First-principles data

[HSE06+D3(BJ)] trigonal Nb1 Se4 Te2 V2 (P3m1), constrained to the NbMo₂Se₄Te₂ lattice: electronic DOS in a window of about ±0.2 eV centered on the Fermi energy = 0.130 states/eV per atom, spin polarisation of the electronic states near the Fermi level = 1.96 %, largest local magnetic moment (spin contribution) = 1.366 Bohr magnetons
[vdW-DF-cx] rhombohedral Au2 Mg3 (R3̄m): electronic DOS in a window of about ±0.2 eV centered on the Fermi energy = 0.365 states/eV per atom